crystal; space group; case; theory; remark; result
FeSi2; Cmce; Ag substituting for Fe (site 2 of 2), 1 in 8; PBEsol+SOC; doubtful: the moment doesn't fit the electron count, so bands are partly filled on this k-mesh; "total magnetic moment per cell 1.757 μ_B; maximum spin magnetic moment on a single atom 0.445 μ_B; largest orbital moment magnitude on any atom 0.007 μ_B"
NiPt₃; Pmmm; -; HSE12; -; total magnetic moment per atom 0.65 μB per atom
Co₂CsP₂; I4/mmm; -; GGA-PBEsol; -; E_form -0.65 eV/atom
Ce2Fe2O3S2; I4/mmm; (100) surface, 7.8 Å film; GGA-PBEsol; -; surface energy γ 0.94 J/m2
ZnCsAs; P6₃/mmc; neutral F in an interstitial position, 24-atom supercell; r²SCAN; -; maximum displacement of a host atom from its unrelaxed position 0.241 angstrom
PtZrSi(10-10) surface; P-62m; slab thickness = 15.1 Å; PET-MAD-S 1.6+D3(BJ) (machine-learned potential); -; surface energy γ 2.54 J/m2
Sn5Si7; Pmm2; Co substituting for Si (site 3 of 7), 1 in 14; LDA; doubtful; "total magnetic moment per cell 0.175 μ_B; maximum spin magnetic moment on a single atom 0.131 μ_B"
Cu₂Co₃; Cm; neutral vacant Co site (site 5 of 6), 30-atom supercell; BEEF-vdW; -; "density of states within about 0.4 eV of the Fermi energy 1.030 states/eV per atom; spin polarisation of the electronic states near the Fermi level -68.84 %; total magnetic moment per cell 27.46 μ_B; maximum spin magnetic moment on a single atom 1.678 μ_B"
ordered ZrS₀.₅Se₀.₅Te; Pm; -; r2SCAN+D3(BJ); -; mean interlayer d-spacing 6.433 angstrom
SnNbHf₂S₈; P2/m; P substituting for S (next to 1 Hf and 2 Sn), substitution level 1/16; rVV10; -; density of states within about 0.4 eV of the Fermi energy 0.235 states/eV per atom
ordered Ga₀.₂Al₀.₈N; Immm; -; PET-OMAD-S (machine-learned potential); -; K_0 258 GPa
Sc2AuAl3; R-3m; Ag substituting for Au, 1 in 8; TASK; -; density of states within about 0.4 eV of the Fermi energy 0.590 states/eV per atom
ScHfIrCu; F-43m; -; r2SCAN+D3(BJ); -; E_form -0.69 eV/atom
BeNaP(100) surface; P4/nmm; slab thickness = 5.6 Å; r²SCAN; -; conduction band minimum below the vacuum level 2.82 eV
BiSc₄S₂; P2₁/m; neutral Bi-on-Sc antisite (4-fold site), 28-atom supercell; HSE06; -; density of states within about 0.4 eV of the Fermi energy 0.404 states/eV per atom
Zn4O3S; I-42m; (100) surface, 11.9 Å film; GGA-PBEsol; -; surface energy γ 1.61 J/m2
BiPd₆O₈; Fm-3m; neutral vacant O site, 30-atom supercell; MS1; -; density of states within about 0.4 eV of the Fermi energy 0.268 states/eV per atom
Zr₃GeN₂; P6₃/mmc; -; r2SCAN+SOC; -; density of states within about 0.4 eV of the Fermi energy 0.329 states/eV per atom
Sn₂NiSrGe; I4mm; neutral Ni-on-Ge antisite, 25-atom supercell; GGA-PBEsol; -; density of states within about 0.4 eV of the Fermi energy 0.430 states/eV per atom
K4MgCdSn2; P-6m2; Sr substituting for K (next to 4 K, 3 Mg and 4 Sn), 1 in 16; PET-OMat-S (machine-learned potential); -; energy of substitution -0.48 eV
BaMg2; P63/mmc; (10-10) surface, 5.7 Å film; N12; -; calculated energy gap 0.00 eV
CaFeO3; Pnma; neutral H interstitial, 40-atom cell, from the pure elements; r²SCAN; -; formation energy -0.32 eV
AlPdMg₄(100) surface; I422; slab thickness = 6.7 Å; HSE06; -; work function φ 3.27 eV
IrCuS₂(001) surface; C2/m; slab thickness = 12.2 Å; r²SCAN; -; calculated energy gap 0.48 eV
Cd3Zn3S4Te2; P3m1; neutral S vacancy (site 2 of 4), 36-atom cell; HSE06; -; "mean radial displacement of the defect's first coordination shell (positive outward) -0.303 angstrom; maximum displacement of a host atom from its unrelaxed position 0.406 angstrom"
ZnAlNO; Pmc21; Cl substituting for O, 1 in 8; r²SCAN; -; "lattice parameter a 3.169 angstrom; cell parameter along the b axis 5.615 angstrom; length of lattice vector c 5.210 angstrom; average bond length at the dopant site (2 nearest neighbors) 2.316 angstrom; ΔV/V (per-atom volumes) 5.090 %"
Sr₂ZnNBi; P2₁/m; -; GGA-PBEsol; -; E_form -0.72 eV/atom
Ga₄Rh₃; R-3m; Ir substituting for Rh (14-fold site), substitution level 1/12; WC; doubtful: it includes the strain energy of another functional's geometry; energy of substitution 0.64 eV
InGaAl3Sb5; Imm2; (010) surface, 6.6 Å film; LDA; -; ionization potential (IP) 4.89 eV
BaNiZnAs2; I-4m2; -; PBEsol+DMFT; -; "largest long-lived d-shell local moment in the paramagnetic state 0.152 μ_B; instantaneous d-shell moment (maximum over sites) 1.007 μ_B; quasiparticle mass enhancement factor m*/m_b 1.350"
Cs3Ag2Cl3Br2; I4/mmm; (100) surface, 10.2 Å film; HSE06; -; surface energy γ 0.11 J/m2
AlCrTaC; -; film with its surfaces parallel to the (10-10) planes, thickness ≈ 8 Å, indices referred to the ordered cell, Ti substituted for the outermost Al; GGA-PBEsol; doubtful; total magnetic moment per atom 0.14 μB per atom